Ca2IrZnC (P4/mmm) by HSE06 (remark: without LO-TO splitting) => maximum zone-center phonon frequency (no LO-TO splitting) 760 cm^-1
Al$_2$CuIr (Fm$\bar{3}$m) by PET-OMat-S (machine-learned potential) (remark: without LO-TO splitting) => maximum zone-center phonon frequency (no LO-TO splitting) 306 cm^-1
Mo$_7$Ta (P4/mmm) by SevenNet-0 (machine-learned potential) (remark: without LO-TO splitting) => maximum zone-center phonon frequency (no LO-TO splitting) 182 cm^-1
CoIrNb (P6$_3$/mmc) by r2SCAN (remark: without LO-TO splitting) => maximum zone-center phonon frequency (no LO-TO splitting) 247 cm^-1
Cd3HgSTe3 (Pm), at 3 GPa by r2SCAN (remark: without LO-TO splitting) => maximum zone-center phonon frequency (no LO-TO splitting) 267 cm^-1
TaBiCaBaO$_6$ (R3) by r2SCAN (remark: without LO-TO splitting) => maximum zone-center phonon frequency (no LO-TO splitting) 765 cm^-1
InNiAu$_2$ (I$\bar{4}$m2) by SevenNet-0 (machine-learned potential) (remark: without LO-TO splitting) => maximum zone-center phonon frequency (no LO-TO splitting) 136 cm^-1
Ca2Au2AsP (P3m1), +1.8% shear strain between [0001] and [11-20] by PBEsol (remark: without LO-TO splitting) => maximum zone-center phonon frequency (no LO-TO splitting) 224 cm^-1
LuMn2Si2 (I4/mmm) by r2SCAN (remark: doubtful; without LO-TO splitting) => maximum zone-center phonon frequency (no LO-TO splitting) 396 cm^-1
PNO (I212121) by PET-OMAD-S (machine-learned potential) (remark: without LO-TO splitting) => maximum zone-center phonon frequency (no LO-TO splitting) 1248 cm^-1
Mo$_4$Ti$_2$Nb$_3$ (P$\bar{3}$m1) by MACE-MPA-0 (machine-learned potential) (remark: without LO-TO splitting) => maximum zone-center phonon frequency (no LO-TO splitting) 237 cm^-1
BaAuNaTeSe (P2), uniaxial [010] strain of -0.8% by PBEsol (remark: without LO-TO splitting) => maximum zone-center phonon frequency (no LO-TO splitting) 225 cm^-1
Cu$_2$Ni (I4/mmm), uniaxial [110] strain of -1.6% by PBEsol (remark: without LO-TO splitting) => maximum zone-center phonon frequency (no LO-TO splitting) 261 cm^-1
Pt$_4$Hf (I4/m), keeping the VPt$_4$ lattice by r2SCAN (remark: without LO-TO splitting) => maximum zone-center phonon frequency (no LO-TO splitting) 181 cm^-1
BeCd$_2$S$_2$Te (P3m1) by PET-OMAD-S (machine-learned potential) (remark: without LO-TO splitting) => maximum zone-center phonon frequency (no LO-TO splitting) 483 cm^-1
HgPb$_3$STe$_3$ (R3m) by r2SCAN (remark: without LO-TO splitting) => maximum zone-center phonon frequency (no LO-TO splitting) 181 cm^-1